First-principles data

Calculations on SrPtSb (No. 187) (+1.5% (0001) biaxial strain) with PBEsol yield a lowest optical phonon frequency at Γ (imaginary shown as negative) of 79.01 cm-1.
With PET-MAD-S 1.6 (machine-learned potential), we obtain for SnGe2O6 (No. 15) a lowest optical phonon frequency at Γ (imaginary shown as negative) of 87.40 cm-1.
With LDA, we obtain for rock-salt ScSb (Fm-3m) (+2% uniaxial strain along [001], other dimensions held) a lowest optical phonon frequency at Γ (imaginary shown as negative) of 202.7 cm-1.
With PBE, we obtain for InGa2Al3Sb6 (P31m) a lowest optical phonon frequency at Γ (imaginary shown as negative) of 40.53 cm-1.
With MACE-MPA-0 (machine-learned potential), we obtain for ordered Sn0.5Ge0.5Se2 (No. 65) (remark: doubtful: it relaxed to a cell whose proportions differ from the given one's by over 8%) a lowest optical phonon frequency at Γ (imaginary shown as negative) of -57.96 cm-1.
Calculations on Gd2O2Te (gadolinium oxytelluride) (No. 139) with MACE-MPA-0+D3(BJ) (machine-learned potential) yield a lowest optical phonon frequency at Γ (imaginary shown as negative) of 59.61 cm-1.
Calculations on β-indium(II) selenide with LDA yield a lowest optical phonon frequency at Γ (imaginary shown as negative) of 17.53 cm-1.
With SevenNet-0 (machine-learned potential), we obtain for Nb2S5 (No. 59) a lowest optical phonon frequency at Γ (imaginary shown as negative) of 30.50 cm-1.
With PBE, we obtain for galena (lead monosulfide) (-0.75% uniaxial strain parallel to [001]) a lowest optical phonon frequency at Γ (imaginary shown as negative) of 56.60 cm-1.
With optB88-vdW, we obtain for ordered Zr0.5Ti0.5N (No. 123) a lowest optical phonon frequency at Γ (imaginary shown as negative) of 217.0 cm-1.
With PBE+D3(BJ), we obtain for SnPtS2Se2 (No. 10) a lowest optical phonon frequency at Γ (imaginary shown as negative) of 93.16 cm-1.
With PBE, we obtain for ordered MgS0.5Te0.5 (No. 156) (+2.4% (11-20) biaxial strain) a lowest optical phonon frequency at Γ (imaginary shown as negative) of 63.72 cm-1.